DFT results

* lithium titanosilicate (Li2TiSiO5) (Pnma): PBE0 volume 10.1 Å³/atom
* C1 Ge1 Tm3 (Cmcm): r2SCAN (remark: 4f levels left out) calculated band gap 0.00 eV
* scheelite calcium wolframate: r2SCAN+rVV10 highest AO figure of merit for longitudinal acoustic waves 5.08 10⁻¹⁵ s³/kg, highest value of the Brillouin figure n⁷p²/(ρv) 170 10⁻⁹ m² s/kg, pressure derivative of the average refractive index (dn/dP) 7.92 10⁻³ per GPa, max. stress optical coefficient (SOC) 13.97 per TPa
* ilmenite-type zinc tin trioxide (R-3): r2SCANh (remark: without LO-TO splitting) highest-frequency Γ mode without LO–TO splitting 650 1/cm
* P3 Rb1 Zn4 (P4/mmm): TASK calculated min. direct gap minus Eg (TASK mGGA) 0.00 eV
* Mo2 Si1 (I4/mcm): r2SCAN net magnetization 0.00 μ_B/atom
* Mn1 Ni7 (Fm-3m): r2SCAN+DMFT at 600 K with a fixed double counting sensitivity of the electrical resistivity to a factor-of-ten decrease in the assumed scattering rate 40 %, κel (DMFT, PM phase, T = 600 K) 40.8 W/(m K)
* ordered W0.5Mo0.5O2 (Cmmm): HSE06, on the structure from r2SCAN+U electronic dielectric constant 7.62
* pyrope (Mg3Al2Si3O12), temperature: 300, mass of: Mg, mass: 6.0: Boltzmann equation in r2SCAN, with Mg's mass set to 6 r²SCAN BTE mode-averaged phonon linewidth normalized by frequency at room temperature with mass substitution on one element 3.33 %
* TiTa6Mo5 (Cmmm), (110) surface: r2SCAN+rVV10 surface formation energy 3.29 J/m²
* Cs2 Ge1 Se3 (C2/m), (20-1) surface: r2SCAN+rVV10 surface formation energy 0.24 J/m²
* Al1 O1 Zr3 (Cmcm): r2SCAN volumetric mass density 6.10 g/cm3, formation energy with respect to competing phases 3 meV/atom, atomisation energy per atom 6.12 eV atom⁻¹, electronic DOS g(EF) 0.48 per eV per atom
* Gd2O3 (Ia-3): r2SCAN (remark: the magnetic order is undecided) maximum on-site magnetic moment 6.86 μ_B, saturation magnetisation μ_0M_s 0.00 T, energy by which FM order is favored over the best competing order -5 meV per magnetic atom
* Pb2 Pd3 Sb1 (P63/mmc), (10-13) surface: r2SCAN+rVV10 WF 4.19 eV
* Ba1 O2 Y2 (I4/mmm), (103) surface: r2SCAN+rVV10 surface formation energy 0.72 J/m²
* Mg2Ag5Cd5 (C2/m): r2SCAN volumetric mass density 8.45 g/cm3, formation energy with respect to competing phases 19 meV/atom, atomisation energy per atom 2.03 eV atom⁻¹, electronic DOS g(EF) 0.26 per eV per atom
* indium pyrosilicate (In2Si2O7) (P21/c): HSE06 calculated minimum vertical gap between the valence and conduction bands 4.75 eV
* Ca2 O3 V1 (P-3m1), temperature: 300: Boltzmann equation in PET-OMat, on a structure that the potential relaxed and DFT didn't (remark: without scattering by spins) κ_lat along the b axis at room temperature from the phonon Boltzmann equation with a machine-learned potential 23.07 W/(m K), MLIP-based BTE lattice thermal conductivity along c at room temperature 21.80 W/(m K)
* monoclinic Nd4Al2O9: r2SCAN+rVV10 bulk modulus B0 129 GPa
* Rh1 Tc1 (P-6m2): r2SCAN volumetric mass density 12.04 g/cm3, formation energy with respect to competing phases 73 meV/atom, atomisation energy per atom 5.98 eV atom⁻¹, electronic DOS g(EF) 0.86 per eV per atom
* Ti8O13 (R-3): r2SCAN+U+rVV10 calculated minimum vertical gap between the valence and conduction bands 1.04 eV
* Ti3 W13 (R-3m): r2SCAN net magnetization 0.00 μ_B/atom
* Ge1 In2 Se1 (I-42d): Boltzmann equation in r2SCAN Wigner coherence term as a fraction of the total lattice thermal conductivity at room temperature (r2SCAN, Boltzmann transport) 1.88 %, κL,max/κL,min at room temperature (r2SCAN, BTE) 1.03, lowest principal lattice thermal conductivity at room temperature from the phonon Boltzmann equation with r2SCAN force constants 5.99 W/(m K), mode-averaged phonon linewidth normalized by frequency at room temperature with the r2SCAN meta-GGA 1.5 %, Tr(κL)/3 at room temperature from DFT (r2SCAN) and the Boltzmann transport equation 6.11 W/(m K)
* Rh6 Si1 Tb2 (Fm-3m), (211) surface: r2SCAN WF 4.09 eV